Computed values

Tc$_2$WV (211) (Fm-3m, no. 225) | PBEsol | WF: 4.34 eV
Be$_2$Cu (331) (Fd-3m, no. 227) | r2SCAN | WF: 4.44 eV
Zr$_2$MgN$_3$ (001) (I4/mmm, no. 139) | r2SCAN | WF: 2.30 eV
LaSr$_2$ (110) (P4/nmm, no. 129) | r2SCAN | WF: 2.66 eV